Simulation summary

orthorhombic ScAsTe (#62) by DFT (r2SCAN) => lattice thermal conductivity in its best direction at 300 K by the Boltzmann equation in r2SCAN 5.76 W/(m K), rise in the lattice thermal conductivity in r2SCAN at 300 K with one isotope of each element 1.2 %
cubic strontium samarium oxide (#227) by hybrid DFT (HSE06) (remark: 4f levels left out) => theoretical least direct gap 5.17 eV
tetragonal La$_4$Mg (#87) by anisotropic Eliashberg theory in PBEsol => superconducting temperature by anisotropic Eliashberg theory 7.2 K
Cu2CdSiSe3S (Cm) by DFT (r2SCAN) => electronic permittivity by r2SCAN 7.99
tetragonal GdAgTe$_2$ (#113) by DFT (r2SCAN) => volume 30.5 Å³ per atom
tetragonal Fe$_{13}$Rh$_3$ (#123), (1 1 1) slab by DFT (r2SCAN) => surface energy 2.65 J/m²
orthorhombic barium cuprate (#63) by r²SCAN+U => largest atomic moment 0.55 μB, magnetisation 0.00 T, lead of parallel spins over the best other order -164 meV per magnetic atom
rhombohedral NbW$_4$ (#166) by DFT (r2SCAN) => density 16.93 g/cm³, energy above competing phases 2 meV/atom, cohesive energy 7.71 eV/atom, states at Fermi level 0.37 per eV per atom
orthorhombic PbGa$_2$O$_4$ (#40) by r²SCANh => theoretical least direct gap 4.74 eV, theoretical band gap with spin-orbit coupling 4.54 eV, density 6.47 g/cm³, energy above competing phases 2 meV/atom
La3BiTe2 (Cmmm) by r²SCAN+rVV10, with independent particles => film's extinction coefficient k at 193 nm 2.00, film's refractive index n at 193 nm 1.72
edgarbaileyite (Hg$_6$Si$_2$O$_7$) by hybrid DFT (HSE06) => theoretical least direct gap 2.76 eV
monoclinic Sr$_2$Y$_3$Te$_6$ (#12), (1 1 0) slab by r²SCAN+rVV10 => surface energy 0.59 J/m²